elemental silicon (Si), Be_Si, net spin 1 μB at charge -1 and 0 μB at charge -2; DD-r2SCAN (remark: from an extrapolated curve; such barriers missed their lab check, and real ones can be far lower); activation barrier for capture of an electron at charge -1, Marcus model: 0.80 eV; Marcus activation energy for hole capture by the defect in charge state -2: 0.21 eV
monoclinic HfO2 [P21/c], Cr on Hf's site, net spin 1 μB at charge +1 and 2 μB at charge 0; HISS (remark: the carrier changes its orbital on the way; the host also self-traps holes; such barriers missed their lab check, and real ones can be far lower); Marcus activation energy for hole capture by the defect in charge state 0: 0.05 eV
alpha-quartz SiO2 [P3221], Nb on Si's site, net spin 0 μB at charge +1 and 1 μB at charge 0; hybrid DFT (HSE06) (remark: the carrier changes its orbital on the way; such barriers missed their lab check, and real ones can be far lower); activation barrier for capture of an electron at charge +1, Marcus model: 0.46 eV; classical barrier for hole capture at charge state 0 (configuration-coordinate diagram): 2.25 eV; Marcus activation energy for hole capture by the defect in charge state 0: 1.86 eV